compound & space group & method & result \\
\hline
La8Sb4AsTe3 & R-3m & r2SCAN+rVV10 & normalized first moment of the occupied Te 5s projected density of states about EF -12.03 eV; Te 5p electron count per atom (filled states) 4.4; normalized first moment of the occupied Te 5p projected density of states about EF -3.81 eV \\
La2AgSnSe5 & Cmc21 & r2SCAN+rVV10 & normalized first moment of the occupied Sn 5s projected density of states about EF -6.33 eV; Sn 5p electron count per atom (filled states) 1.8; Se 4p electron count per atom (filled states) 4.6; normalized first moment of the occupied Se 4p projected density of states about EF -2.95 eV \\